Within HSE06, Al₂Ti₂O₇ [C2/c, no. 15] (+2.25% uniaxial strain along [001], other dimensions held) is found to have a computed smallest direct gap of 5.370 eV.
Within MS-B86bl, tetragonal pentaerythritol (C₅H₁₂O₄) (at 2 GPa) is found to have a mean electron mass of 0.80 electron masses.
NbCrW [P4̄m2, no. 115] was studied in r²SCAN, where its computed band gap equals 0.0 eV.
Within GGA-PBEsol, full-Heusler Co₂MnGa (-2.4% uniaxial strain along [110], other dimensions held) is found to have a density of states within about 0.2 eV of the Fermi level of 0.527 states/eV per atom, a mean Fermi velocity of 1.912 10⁵ m/s, a spin polarisation near the Fermi level of 78.87 %, a largest spin moment on one atom of 2.618 μB, a magnetocrystalline anisotropy (positive for an easy axis) of -0.003 meV/atom and a magnetocrystalline anisotropy per volume (positive for an easy axis) of -0.040 MJ/m³. In the lab, unstrained Co2MnGa (L21, Fm-3m) shows an ordered moment of 3 μB (for Mn).